* ε-NiIn [P6/mmm], r2SCAN structure: PBEsol + Boltzmann transport with a constant mean free path (remark: the same calculation in r2SCAN missed its lab check; so anisotropic that a polycrystal's value can lie far from the mean) apparent carrier density from the size of the mean Hall coefficient at 295 K 1.80 ×10²² cm⁻³, Hall mobility at 295 K per nm of mean free path 2.66 cm²/(V s)
* tetragonal SrNiSi3 [I4mm], r2SCAN structure: HSE06 + Boltzmann transport with a constant mean free path (remark: the same calculation in r2SCAN missed its lab check) apparent carrier density from the size of the mean Hall coefficient at 295 K 7.08 ×10²² cm⁻³, Hall mobility at 295 K per nm of mean free path 0.576 cm²/(V s)